Computed values

Compound, Space group, System, Method, Remark, Result
TaRu3Al2, "Cmmm, orthorhombic", -, HSE06, -, computed band gap 0.00 eV
PtAu, "P4/mmm, tetragonal", 1 + 1 superlattice, HSE06, -, density of states within about 0.4 eV of the Fermi level 0.537 states/eV per atom
CaAsH, "P21/m, monoclinic", -, MGGAC, -, hole mass (harmonic mean over directions) 0.335 m_e
Ba2TiS2Se2, I4/mmm, on the lattice of Ba2HfS2Se2, HSE06, -, computed band gap 0.69 eV
YNiSi2, "Amm2, orthorhombic", -, LDA, -, density of states within about 0.2 eV of the Fermi level 0.507 states/eV per atom; mean Fermi velocity 3.500 10⁵ m/s
NaSrTeI, R3m, -, PET-OMAD-S (machine-learned potential), -, shear modulus (Hill average) 9.51 GPa; Young's modulus (Hill average) 24.00 GPa; elastic constant C11 35.07 GPa; elastic constant C12 11.13 GPa; elastic constant C13 10.49 GPa; elastic constant C33 21.10 GPa
Zr2C, "P-3m1, trigonal", -, PBEsol, -, resistivity at 300 K 24.9 μΩ cm
CdPb2HgS3Se, Pm, -, PBEsol, -, lowest optical phonon at the zone centre (negative if imaginary) 11.85 cm⁻¹
MgBeSe2, "Cm, monoclinic", -, LDA, doubtful: it includes the strain energy of another functional's geometry, formation energy -0.97 eV per atom
Na3NbSe4, "I-43m, cubic", -, r2SCAN-L, -, mean electron effective mass 1.02 electron masses
TaRu2Si, P4/mmm, on the lattice of WRu2Si, HSE06, -, computed band gap 0.00 eV
MgZnCd2S2Se2, "Pm, monoclinic", -, HSE06, -, longitudinal speed of sound in a polycrystal 4.334 km/s; transverse speed of sound in a polycrystal 2.138 km/s; elastic Debye temperature 244.4 K
PtCu3, P63/mmc, -, r²SCAN, -, volume 12.5 Å³ per atom
Ta4N3, "I4/mmm, tetragonal", "+2.4% uniaxial strain along [001], other dimensions held", HSE06, -, computed band gap 0.00 eV
TiGe2O6, "P-31m, trigonal", -, RPA@r2SCAN, -, formation energy -2.25 eV per atom
TaMoSi, Fmmm, -, PET-OMAD-S (machine-learned potential), without LO-TO splitting, highest zone-center phonon frequency 448 cm⁻¹